gas-phase dissociation (SiMeCl2)2⁻ → CH3SiCl2SiCl2CH2 + H⁻, parent molecule: 1,1,2,2-tetrachloro-1,2-dimethyldisilane by ωB97M-V//ωB97X-D3(BJ) (remark: not checked against measurements) → dissociation energy at 0 K 4.12 eV
the gas-phase dissociation SnH2(vinyl)⁺ → SnH(vinyl)⁺ (rearranged) + H by ωB97M-V//ωB97X-D3(BJ) (remark: not checked against measurements) → dissociation energy at 0 K 1.55 eV
gas-phase dissociation AlMe2Ph⁻ → AlMe2 + Ph⁻ by ωB97M-V//ωB97X-D3(BJ) (remark: not checked against measurements) → dissociation energy at 0 K 3.03 eV
loss of F⁻ from gaseous GeOF⁻ to give GeO by ωB97M-V//ωB97X-D3(BJ) (remark: not checked against measurements) → dissociation energy at 0 K 2.58 eV
gas-phase dissociation SnMe3(OSiH3)⁻ → SnMe3 + SiH3O⁻ by ωB97M-V//ωB97X-D3(BJ) (remark: not checked against measurements; the ion is at best metastable; a dipole-bound anion wouldn't show in this basis) → dissociation energy at 0 K 1.13 eV
gas-phase dissociation MoCp2(NH2)⁻ → MoCp2⁻ + NH2 by ωB97M-V//ωB97X-D3(BJ) (remark: not checked against measurements) → dissociation energy at 0 K 2.42 eV
the gas-phase dissociation RuH2Cl2⁺ (rearranged) → RuHCl2⁺ + H by ωB97M-V//ωB97X-D3(BJ) (remark: not checked against measurements) → dissociation energy at 0 K 3.14 eV
the gas-phase dissociation SiH2BrI⁺ → SiH2Br + I⁺ by ωB97M-V//ωB97X-D3(BJ) (remark: not checked against measurements) → dissociation energy at 0 K 3.77 eV
Mo(C2H4)(CO)5⁻(g, loosely bound complex) → Mo(CO)5⁻(g) + C2H4(g) by ωB97M-V//ωB97X-D3(BJ) (remark: not checked against measurements) → dissociation energy at 0 K 0.04 eV
gas-phase dissociation SiH(OMe)2⁻ → Si(OMe)2 + H⁻ by ωB97M-V//ωB97X-D3(BJ) (remark: not checked against measurements) → dissociation energy at 0 K 2.16 eV
the gas-phase dissociation Mo(NtBu)2H⁺ → Mo(NtBu)H + NtBu⁺ (rearranged) by ωB97M-V//ωB97X-D3(BJ) (remark: not checked against measurements; the double hybrid and the other functionals disagree) → dissociation energy at 0 K 4.04 eV
gas-phase dissociation BCl(OtBu)⁺ → B(OtBu) + Cl⁺ by ωB97M-V//ωB97X-D3(BJ) (remark: not checked against measurements) → dissociation energy at 0 K 10.06 eV